First-principles data

1. ordered CdS0.5Se0.5 in Cm, No. 8, +1.5% shear strain between [100] and [010]: r²SCAN hole conductivity effective mass (directional harmonic mean) 0.344 m0, energy relative to the unstrained structure 0.273 meV atom⁻¹, shear stress component 0.212 GPa
2. lead zinc sulfide PbZnS2 in P3m1, No. 156: GGA-PBEsol hole conductivity effective mass (directional harmonic mean) 0.556 m0